First-principles data

RPA@PBEsol//r2SCAN+rVV10 run on SiMe3Cl adsorbed on α-cristobalite SiO2(101) with 2.4 OSiMe3 and 2.4 OH per nm², coverage 0.61 per nm², intact (remark: not checked against measurements; one of several forms of this termination) finished: adsorption energy (negative if bound) = -0.24 eV
rev-vdW-DF2//r2SCAN+rVV10 run on O₂ precursor or reactant on an unpassivated monoclinic HfO₂(001) surface, coverage 0.95 per nm², intact (remark: not checked against measurements; the surface is metastable, as it has a lower form) finished: adsorption energy (negative if bound) = -0.30 eV